Task: estimate the N12 result for gamma-TeO2 (space group P212121) (+1.5% shear strain between [010] and [001]).
Answer: low-frequency dielectric constant 15
Experimentally, unstrained TeO2 (P41212) has a static permittivity of 23.4 (single crystal, 298 K).

Task: estimate the r2SCAN result for NbPt2Al (space group P4/mmm).
Answer: phonon-limited in-plane resistivity ρab at 300 K 18.12 μΩ cm, ρph(300 K) along c 22.71 μΩ cm, electron-phonon interaction constant lambda 0.592 and electron mean free path (EMFP) at 300 K 7.346 nm

Task: estimate the r2SCAN result for CuAg2C3N3S3 (space group Cm).
Answer: d_min(S–first shell) 1.657 Å and maximum distance from S to its first-shell neighbors 1.659 Å

Q: What does r2SCAN give for BiSc3In2N6 (space group P3m1)?
A: The electron effective mass m* is 0.52 m₀.

Q: What does optB88-vdW give for columbium (Nb) (space group Fddd) ((010) plane strained biaxially by +1.5%)?
A: The density of states N(E) averaged over approximately EF ± 0.2 eV is 1.133 states/eV per atom, the average band velocity magnitude at EF is 5.415 10⁵ m/s and the average in-plane stress (tensile positive) is 2.569 GPa.

Q: What does PBEsol give for AuSiAs (space group R3m)?
A: The bulk elastic modulus is 72 GPa.

Task: estimate the r2SCAN+rVV10 result for Hf2CoN (space group Cmcm) (-2.4% [010] uniaxial strain).
Answer: average volume per atom 14 Å3/atom

Q: What does TASK give for cubic diamond (carbon) ((110) plane strained biaxially by -3%)?
A: The calculated minimum vertical band gap is 5.337 eV.
Experiment gives unstrained C (diamond, Fd-3m) a smallest direct gap of 7.4 eV (298 K).